{"compound": "amorphous SiO2 with 4.1 OH per nm²", "system": "loss peak (mostly the bend of OH bonded to Si) in the infrared difference spectrum (after less before, reacting groups only, field normal to the surface, 20 cm-1 line width) of the step O-H* + (O)2Hf(NEtMe)2* → (O)3Hf(NEtMe)* + HNEtMe (earlier: Hf(NEtMe)4 binds at O-H and loses NEtMe as HNEtMe, then the grafted group loses NEtMe as HNEtMe to another O-H), 1.5 nm² cell", "method": "r²SCAN+rVV10", "remark": "not checked against measurements; one small patch, and a learned potential made the glass; the product may have lower forms", "equivalent single-line IR intensity of the bleach (peak-height basis, per cell) [km/mol]": 34}